DFT results

At the transition-state theory on ωB97M-V//PBE0-D3(BJ) with Lindemann falloff level, the gas-phase reaction Rh(EtCp)(chd) → Rh(cyclo[CH2CHCHCHCHCH]) + EtCpH (EtCpH: 1-ethylcyclopentadiene, chd: 1,3-cyclohexadiene) (remark: this method missed its lab check on main-group rates; the saddle lies below the separated products; a ground state's spin is unsure) shows a common logarithm of the gas-phase rate coefficient in s⁻¹ at 300 °C, N2 pressure 100 Pa of -15.2.
According to DFT (r2SCAN), an O atom (bonded to 3 In at 2.08 to 2.17 Å) in a-InZnO (In:Zn = 1:5) (pristine, quenched model 1) (remark: such values missed their lab check; a learned potential made the glass) has a nuclear quadrupole coupling constant C_Q of ¹⁷O of 3.40 MHz and an asymmetry η_Q of the quadrupole coupling tensor of 0.51.
According to hybrid DFT (HSE06), interstitial vanadium inside the layer in free-standing monolayer 2H-MoS2 (remark: the same atoms are lower as another defect; such sites, shapes and spins missed their lab check) has a total magnetic moment (spin only) in charge state +1 of 0.0 μ_B, a nearest-neighbor V–Mo distance in charge state +1 of 2.26 angstrom, a Bader charge on V (q = +1) of 1.19 e, a total magnetic moment (spin only) in charge state 0 of 1 μ_B, a nearest-neighbor V–Mo distance in charge state 0 of 2.03 angstrom and a Bader charge on V (q = 0) of 1.16 e.
According to r2SCAN+rVV10, monoclinic Hf0.5Zr0.5O2, space group P21/c (ε_xx = ε_yy = +2% referred to the polar phase's (101) plane, this phase's own lowest-energy orientation, one SQS realization, Hf16Zr16O64) has an ECN of Hf of 6.7, an average bond length l_av of Hf of 2.111 angstrom, an ECN of Zr of 6.7, an average bond length l_av of Zr of 2.123 angstrom, an ECN of O of 3.4 and an average bond length l_av of O of 2.113 angstrom.
According to r2SCAN + T-matrix and Boltzmann transport, an Er dopant on a C site in 4H-SiC [P6_3mc, no. 186] (4H polytype, quasi-cubic (k) C site, charge +2, 1 unpaired electron, Er relaxed off the site, no free-carrier scattering, 1e20 defects/cm³, averaged over directions) (remark: this method missed its lab check on dopants that give free carriers; the defect's scattering is probably a little low; leaves out scattering by the defect's spin or reorientation) has a phonon thermal conductivity degradation (T = 300 K) of 80 % and an additional thermal resistivity at room temperature of 9.3 m K/kW.
At the HISS level, F on O's site next to a vacancy of O in monoclinic HfO2 [P21/c] (on the O site with 4 Hf neighbours at a mean 2.20 Å and the O site with 3 Hf neighbours at a mean 2.08 Å, net spin 0 μB at charge -1 and 1 μB at charge -2) (remark: a lower electronic state was found; from an extrapolated curve; such barriers missed their lab check, and real ones can be far lower) shows a Marcus barrier for electron capture in charge state -1 of 0.12 eV.
According to r2SCAN ΔSCF, oxygen on the fluorine site adjacent to interstitial hydrogen (O_{F}–H_{i}) in fluorite calcium fluoride (charge 0, atom: F with 4 Ca at 2.33 to 2.43 Å and 1 O at 2.69 Å, 2.3 Å from the defect) (remark: such values missed their lab check, which had only other elements) has a F 1s core-electron binding energy shift (ΔCEBE) relative to the pristine lattice of -0.18 eV, an initial-state F 1s binding-energy shift with respect to the pristine crystal of -0.11 eV and a core-hole screening component of the fluorine 1s XPS chemical shift vs. the defect-free crystal of -0.07 eV.
At the DFT (r2SCAN) level, an unsupported 0.64-nm-thick nanosheet with (110) faces, made of Ir-Al compound IrAl [Pm-3m] (slab of 3 atomic layers, ordered Cl adlayer (7.9 atoms/nm²) on the top surface, 300 K, transport along [1-10]) (remark: not checked against measurements; the adsorbed atoms are so close that they probably repel and overlap) shows a ballistic conductance per width G/W at -0.2 eV relative to the Fermi level of 3.78 G₀/nm, a ballistic conductance per width G/W at -0.1 eV relative to the Fermi level of 3.87 G₀/nm, a ballistic conductance per width G/W at +0.1 eV relative to the Fermi level of 3.14 G₀/nm and a ballistic conductance per width G/W at +0.2 eV relative to the Fermi level of 2.95 G₀/nm.
At the rev-vdW-DF2 level, an adatom of O on free-standing monolayer WSe2 (2H) under 2% biaxial compression (remark: the same atoms are lower as another defect; not checked against measurements) shows a binding energy of the free neutral atom to the sheet (positive if bound) of 2.68 eV.
According to DFT (PBEsol), Y–Ga co-doped polar o-phase Hf0.5Zr0.5O2 (Pca2_1) with Y on 3.12% and Ga on 3.12% of cation sites, compensated by vacancies on 1.56% of O sites (zero external stress, random alloy modelled by one Hf15Zr15YGaO63 SQS) has an average clamped static dielectric constant of 24.9, a static dielectric constant along the long a axis at fixed strain of 21.5, a constant-strain static dielectric constant, b-axis component of 26.3 and a low-frequency dielectric constant along [001], the polar axis, at constant strain of 26.9.
According to DFT (r2SCAN), a Ga atom (neighbours O at 1.86, 1.92, 1.92, 2.04 and 2.13 Å; nearest metal Zn at 3.02 Å; 4.85 Å from the defect) at an O vacancy (charge +1; the missing O was bonded to 3 Ga; nearest metals Ga at 1.6 Å, Ga at 2.7 Å, Ga at 2.8 Å, Ga at 3.1 Å and Ga at 3.4 Å) in amorphous Ga-Zn oxide (Ga:Zn = 5:1) (remark: not checked against measurements; a learned potential made the glass; this method's Ga and In couplings were 30 to 70% too small in two measured radicals; the isotropic part lacks core polarization; this form is never the stable one in HSE06) has a ⁶⁹Ga isotropic hyperfine coupling constant of 68.6 MHz, a gallium-69 principal hyperfine value of least magnitude of 66.6 MHz, an intermediate-magnitude principal value of the ⁶⁹Ga hyperfine tensor of 66.9 MHz and a ⁶⁹Ga hyperfine principal value (largest in magnitude) of 72.4 MHz.
At the LAK on r2SCAN geometries level, a Ga atom (neighbours O at 1.84, 1.85 and 1.88 Å; nearest metal Zn at 2.83 Å; 1.7 Å from the defect) with the most spin in its sphere at an O vacancy holding one H (charge 0; as H on metal; the missing O was bonded to 1 Ga and 3 Zn; nearest metals Ga at 1.7 Å, Zn at 2.0 Å, Zn at 2.0 Å, Zn at 2.2 Å and Zn at 3.1 Å) in a-GaZnO (Ga:Zn = 1:5) (remark: a learned potential made the glass; this form is never the stable one in HSE06) shows a s contribution to the local spin moment in the PAW sphere of 0.083 electrons, a spin-up minus spin-down p occupancy of the atom's PAW sphere of 0.099 electrons and a d spin density integrated over the atom's PAW sphere of 0.011 electrons.
According to RPBE on rescaled rev-vdW-DF2 geometries, outward diffusion of H at the Ni-terminated δ-Ni2Si(100) surface (axes b < a < c, 1.9 H atoms/nm², from its most stable site 2.15 to 4.3 Å deep to that up to 2.15 Å deep) (remark: not checked against measurements) has an overall electronic energy barrier (w/o ZPVE) of 0.29 eV.
According to RPBE at r2SCAN's lattice, interstitial fluorine adjacent to interstitial hydrogen (F_{i}–H_{i}) in gallium nitride (charge 0, Cs symmetry, local vibrational mode: the highest of 8, mainly a stretch of N-H) has a harmonic frequency of 3482 cm⁻¹.
At the a collision-limit estimate on CCSD(T)//PBE0-D3(BJ) with Lindemann falloff level, the gas-phase reaction IrH(CO)4 → Ir(CO)4 + H (remark: not checked against measurements) shows a log10 of an upper bound on the rate constant in s⁻¹ at 300 °C, in 100 Pa of N2 of -11.9.
At the RPA level, the Σ9 (221)[1-10] symmetric tilt grain boundary in diamond-cubic C (remark: not checked against measurements; a coarse k-mesh) shows a specific grain boundary energy of 1.317 J/m^2.